Relaxed structures from a DFT study of the aqueous equilibrium [Fe(CH2N5)(H2O)5]⁺ ⇌ [Fe(CH2N5)(OH)(H2O)4] + H⁺; ligand, in any protonation state: 5-aminotetrazolate

They can include metastable forms and fragments. Learned potentials proposed many of the starting structures.

A dissolved species (1 C, 1 Fe, 9 H, 5 N and 4 O atoms, quintet), relaxed in B3LYP-D4 in a continuum of water:
20
pbc="F F F"
Fe 0.797 -1.337 0.245
N -1.085 3.642 -0.8
C -0.89 2.44 -0.167
N -0.146 1.436 -0.648
N -0.188 0.51 0.325
N -0.913 0.928 1.329
N -1.375 2.145 1.059
H -1.909 4.158 -0.501
H -0.967 3.625 -1.81
O 2.551 -1.783 0.829
O -0.454 -1.721 2.105
O 1.128 -0.672 -1.909
O -0.282 -2.955 -0.591
H 3.147 -1.043 1.016
H -0.788 -0.819 2.299
H 0.067 -1.981 2.881
H 0.829 0.264 -1.841
H 2.065 -0.633 -2.157
H -1.073 -3.276 -0.129
H -0.511 -2.929 -1.534

A dissolved species (1 C, 1 Fe, 11 H, 5 N and 5 O atoms, quintet), relaxed in B3LYP-D4 in a continuum of water:
23
pbc="F F F"
Fe -0.269 0.869 -0.517
N -0.422 -2.608 0.257
C 0.588 -1.881 0.873
N 0.73 -0.556 0.725
N 1.828 -0.231 1.436
N 2.326 -1.311 1.959
N 1.572 -2.376 1.629
H -1.351 -2.224 0.442
H -0.391 -3.599 0.488
O 1.824 1.3 -1.36
O -0.444 -0.862 -2.009
O -2.185 0.142 0.422
O -1.034 2.27 -1.614
O 0.287 2.213 1.3
H 1.932 2.231 -1.614
H 2.487 1.156 -0.665
H -0.472 -1.692 -1.481
H -1.281 -0.847 -2.498
H -2.501 0.663 1.177
H -2.944 0.085 -0.181
H -1.971 2.451 -1.455
H 1.058 1.73 1.659
H 0.634 3.076 1.028

A dissolved species (1 C, 1 Fe, 7 H, 5 N and 3 O atoms, quintet), relaxed in B3LYP-D4 in a continuum of water:
17
pbc="F F F"
Fe 0.912 0.314 0.629
N -2.707 0.268 0.522
C -1.985 0.071 -0.623
N -0.641 0.024 -0.683
N -0.349 -0.255 -1.98
N -1.452 -0.365 -2.644
N -2.51 -0.168 -1.832
H -3.667 0.572 0.385
H -2.225 0.754 1.275
O 1.422 1.979 1.341
O 1.219 -1.495 1.64
O 2.229 -0.268 -1.028
H 2.192 1.988 1.928
H 2.076 -1.943 1.538
H 0.986 -1.564 2.58
H 1.585 -0.288 -1.774
H 2.912 0.375 -1.276

A dissolved species (1 C, 1 Fe, 7 H, 5 N and 3 O atoms, quintet), relaxed in B3LYP-D4 in a continuum of water:
17
pbc="F F F"
Fe 0.102 1.286 -0.922
N 0.758 -0.434 1.968
C -0.268 -0.91 1.26
N -0.729 -0.403 0.103
N -1.786 -1.159 -0.269
N -2.004 -2.087 0.581
N -1.067 -1.959 1.551
H 1.34 0.277 1.489
H 1.125 -0.971 2.747
O 1.761 1.357 0.075
O -1.266 2.456 -1.561
O 0.498 0.11 -2.699
H -1.035 -2.596 2.347
H 2.143 2.231 0.237
H -1.405 3.272 -1.059
H 0.599 -0.848 -2.574
H 1.233 0.377 -3.274

A dissolved species with 12 outer waters (1 C, 1 Fe, 35 H, 5 N and 17 O atoms, quintet), relaxed in B3LYP-D4 in a continuum of water:
59
pbc="F F F"
Fe -0.159 0 -0.297
N -0.492 -3.374 0.465
C 0.516 -2.723 1.141
N 0.698 -1.392 1.111
N 1.784 -1.169 1.872
N 2.247 -2.295 2.314
N 1.475 -3.303 1.872
H -1.382 -2.871 0.506
H -0.584 -4.357 0.71
O 1.906 0.494 -1.031
O -0.103 -1.695 -1.834
O -2.117 -0.821 0.472
O -1.063 1.143 -1.69
O -0.094 1.733 1.143
H 1.784 1.201 -1.704
H 2.622 0.824 -0.426
H -0.295 -2.531 -1.364
H -0.852 -1.542 -2.45
H -2.379 -0.241 1.22
H -2.857 -0.743 -0.175
H -1.747 1.72 -1.319
H 0.695 1.71 1.739
H -0.031 2.591 0.64
O 0.023 4.021 -0.294
H -0.929 4.142 -0.533
H 0.435 3.691 -1.122
O 2.175 1.405 2.63
H 2.1 0.419 2.467
H 2.225 1.524 3.59
O -2.534 1.297 2.187
H -1.606 1.56 1.956
H -2.648 1.465 3.134
O 0.927 2.572 -2.541
H 0.083 2.051 -2.331
H 0.903 2.775 -3.488
O 4.003 1.245 0.535
H 4.365 0.337 0.665
H 3.527 1.443 1.369
O -2.193 -0.554 -3.265
H -1.755 0.203 -2.74
H -2.212 -0.28 -4.193
O -2.629 4.228 -1.028
H -3.092 5.02 -0.716
H -3.158 3.463 -0.682
O 3.149 -1.957 -1.416
H 2.642 -1.112 -1.391
H 2.497 -2.639 -1.194
O -4.118 -0.385 -1.378
H -4.895 -0.957 -1.463
H -3.585 -0.507 -2.203
O 4.816 -1.451 0.733
H 4.263 -1.701 -0.047
H 4.301 -1.782 1.488
O -4.014 2.1 -0.037
H -4.083 1.272 -0.561
H -3.556 1.836 0.792
O 1.866 -5.975 2.509
H 1.721 -5.013 2.302
H 1.414 -6.117 3.354

A dissolved species with 12 outer waters (1 C, 1 Fe, 33 H, 5 N and 16 O atoms, quintet), relaxed in B3LYP-D4 in a continuum of water:
56
pbc="F F F"
Fe -0.524 -0.523 -0.674
N -1.558 4.71 -1.553
C -1.459 3.523 -0.88
N -1.219 2.336 -1.45
N -1.14 1.479 -0.416
N -1.325 2.11 0.707
N -1.525 3.401 0.463
H -2.047 5.454 -1.062
H -1.796 4.639 -2.538
O 1.281 -1.207 -0.34
O -1.259 -1.223 1.293
O 0.026 0.28 -2.761
O -1.869 -1.904 -1.492
H 1.956 -0.774 -0.89
H -1.096 -0.592 2.027
H -0.693 -2.002 1.502
H -0.395 1.167 -2.684
H 0.998 0.453 -2.678
H -1.703 -2.798 -1.105
H -1.742 -1.981 -2.475
O 2.106 -2.037 3.629
H 3.019 -2.344 3.735
H 2.173 -1.213 3.088
O -1.7 4.709 2.906
H -1.68 4.317 1.991
H -2.582 5.101 2.993
O -1.306 -1.724 -4.128
H -0.79 -0.94 -3.838
H -0.615 -2.399 -4.334
O 0.714 -3.159 1.489
H 1.116 -2.552 0.823
H 1.178 -2.935 2.328
O 2.617 0.74 -2.087
H 3.348 1.045 -2.644
H 2.565 1.372 -1.325
O 2.35 2.288 0.154
H 1.529 2.804 0.138
H 2.207 1.603 0.852
O 0.706 -3.583 -4.466
H 1.462 -3.226 -4.956
H 0.98 -3.561 -3.511
O 1.27 -3.586 -1.815
H 0.481 -4.013 -1.425
H 1.304 -2.714 -1.349
O -1.068 -4.265 -0.338
H -1.583 -5.065 -0.153
H -0.569 -4.06 0.481
O 1.924 0.179 1.941
H 1.072 0.449 2.361
H 1.664 -0.369 1.154
O -0.537 0.854 2.988
H -0.866 1.387 2.214
H -0.748 1.417 3.768
O -1.2 2.802 4.847
H -2.028 2.639 5.324
H -1.425 3.491 4.172
